Computed values

Q: What does rev-vdW-DF2 give for CO2 adsorbed on Ni-terminated δ-Ni2Si(100) (axes b < a < c)?
A: The shortest adsorbate-to-substrate O–Ni bond distance is 2.02 angstrom, the shortest adsorbate-to-substrate C–Ni bond distance is 1.91 angstrom and the length of the longest O-C bond within the adsorbed species is 1.24 angstrom.

Task: estimate the rev-vdW-DF2 result for atomic O adsorbed on clean Ni(100) (surface coverage 1.04 /nm²).
Answer: shortest O(adsorbate)-Ni(surface) bond length 1.93 angstrom

Task: estimate the r2SCAN+rVV10 result for the O3/NiAl(110) adsorption system with a bare substrate (molecularly adsorbed at 1.08 per nm²) (remark: a lower site may have been missed; at best metastable, as a reacted form is lower in r2SCAN+rVV10).
Answer: shortest O(adsorbate)-Ni(surface) bond length 1.97 angstrom, shortest O(adsorbate)-Al(surface) bond length 1.87 angstrom and largest Δr(O–O) upon adsorption 0.215 angstrom